With r2SCAN meta-GGA, we obtain for ZnMg2O3 [P-3m1, no. 164] a rms displacement along one axis at 0 K (Mg) of 0.047 Å, a rms displacement along one axis at 0 K (Zn) of 0.040 Å and a rms displacement along one axis at 0 K (O) of 0.052 Å.